Calculated properties

Sc4InB2N7 (Cm, no. 8) / PBE / average bond length from B to its 6 closest atoms 2.023 Å